Na3InPa2Te6 (C2/m)
functional: r²SCAN+rVV10
m*_DOS (electrons): 5.8 mₑ
electron effective density of states (Nc) at 300 K: 3.5e+20 cm⁻³
gap to the next-higher conduction band in the same spin channel: 0.01 eV
hole effective mass: 1.0 mₑ
m_dh*: 2.6 mₑ
valence-band effective DOS at 300 K: 1e+20 cm⁻³

tetragonal AgAuGa2S4 (I-4)
functional: r2SCAN meta-GGA
V_zz at the Ag nucleus: 4.89 ×10²¹ V/m²
η_Q(Ag): 0.00
V_zz at the S nucleus: -7.70 ×10²¹ V/m²
η_Q(S): 0.69
size of the S NMR quadrupolar coupling C_Q: 12.9 MHz
highest nuclear quadrupole resonance frequency of sulfur: 6.96 MHz

orthorhombic La4N2Te3 (Pnma)
functional: r²SCAN+rVV10
average net Bader charge per La atom: 1.79 e
average net Bader charge per N atom: -1.69 e
average net Bader charge per Te atom: -1.26 e

BaHfN2 (P4/nmm)
functional: r²SCAN shifted to the HSE06 gap
RI (long-wavelength limit): 2.49
optical dielectric constant: 6.19
refractive index at a wavelength of 589 nm: 2.69
Δn(λ → ∞): 0.112
birefringence at a wavelength of 589 nm: 0.065
E_onset (direct absorption, α = 1/μm): 2.33 eV

monoclinic CeLi2Se3 (C2/m)
functional: r2SCAN meta-GGA
average net Bader charge per Li atom: 0.91 e
average net Bader charge per Ce atom: 1.85 e
average net Bader charge per Se atom: -1.22 e

Ba3Mg2Au4 (C2/m)
functional: r2SCAN meta-GGA
volume: 29.3 Å³/atom

Ti2Rh3Pt3 (Pmmm)
functional: r2SCAN meta-GGA
heat of formation: -0.86 eV atom⁻¹

orthorhombic LaNi2Zn10 (Fmmm)
functional: r2SCAN meta-GGA
first-neighbor distance r(Ni–Zn): 2.48 angstrom
Zn–Zn nearest-neighbor distance: 2.49 angstrom
first-neighbor distance r(La–Zn): 3.12 angstrom

monoclinic Eu2O7Si2 (P2_1/c)
functional: r2SCAN meta-GGA
magnetization M: 1.09 Bohr magnetons per atom

monoclinic Mo4Nb4Ta3 (C2/m)
functional: r2SCAN meta-GGA
real part of the dielectric constant at a wavelength of 633 nm: -5.3
imaginary part of the dielectric constant at a wavelength of 633 nm: 26

MgSc2S3 (Pnma)
functional: r2SCAN meta-GGA
imaginary part of the dielectric constant due to interband transitions at 3 eV: 0.56
imaginary part of the dielectric constant due to interband transitions at 5 eV: 6.6

trigonal Ba6PdPt2 (P-31m)
functional: r²SCAN+rVV10
heat of formation: -0.58 eV atom⁻¹